DFT results

## m-ZrO$_2$, defect pair of the H interstitial and a substitutional Cl impurity at the O site, charge +1, spin 1/2, on the O site with 3 Zr at a mean 2.09 Å, about C1 symmetry, nucleus: Cl with 3 Zr at 2.44 to 2.64 Å and 4 O at 2.65 to 2.81 Å, part of the defect, 2.44 Å from the atom with the most spin
HSE results
remark: this charge is never the stable one
eQV_zz/h for ³⁵Cl: 10.5 MHz
quadrupolar asymmetry parameter η$_Q$: 0.62
atomic spin population (Voronoi partitioning): 0.021 electrons
l = 1 component of the spin population in the atom's PAW sphere: -0.003 electrons
d-orbital spin population in the atom's PAW sphere: 0.006 electrons

## 4H-SiC, defect pair of a substitutional P impurity at the Si site and a substitutional Cl impurity at the C site, 4H polytype, charge +1, spin 1/2, on the hexagonal site of C and the hexagonal site of Si, about Cs symmetry, nucleus: Cl with 3 Si at 2.20 to 2.46 Å, part of the defect, 2.46 Å from the atom with the most spin
DD-PBE0 on HSE06 geometries results
eQV_zz/h for ³⁵Cl: 22.2 MHz
atomic spin population (Voronoi partitioning): 0.022 electrons